First-principles data

Q: What does HSE03 give for CuCo2Nb in Fm-3m, #225 (remark: doubtful: a missing or small moment may come from starting with too little spin, or none; without LO-TO splitting)?
A: The ω_max(Γ) is 253 1/cm.

Q: What does r²SCAN+D3(BJ) give for WRbCs2Br6 in Fm-3m, #225?
A: The E_f is -1.42 eV per atom.